Calculated properties

Q: What does r2SCAN shifted to the HSE06 gap give for Hf2ON2 (P1)?
A: The photon energy hν at the 1 per micron onset of direct absorption is 3.70 eV, the calculated onset–gap separation (E_onset − E_gap) is 0.53 eV, the photon energy hν at the 10 per micron onset of direct absorption is 4.20 eV, the absorption coefficient at 589 nm from direct transitions is 0.00 per μm and the ideal PCE at 0.5 μm absorber thickness (direct transitions only) is 1.0 %.